| compound | case | method | remark | result |
|---|---|---|---|---|
| zinc-blende boron nitride | migration of the Ge interstitial, charge state +2 | hybrid DFT (HSE06) | - | three-dimensional migration energy 4.96 eV |
| CNAS (Ca3Al3NbSi2O14) | migration of the Ca interstitial, ion charge: 2, path: the easiest | r²SCAN on a learned potential's paths | - | migration barrier Em 0.43 eV |
| bixbyite yttrium oxide | vacancy-assisted diffusion of substitutional F on O sites, charge state +1 | DFT (r2SCAN) | - | three-dimensional migration energy 2.02 eV; maximum saddle-point energy of jumps in which the solute moves 1.58 eV |
| BAs | Ru migration by the interstitial mechanism, zinc-blende, charge 0, unpaired electrons: 2 | RPA+ on HSE06's orbitals | this method missed its lab check | three-dimensional diffusion barrier 2.08 eV |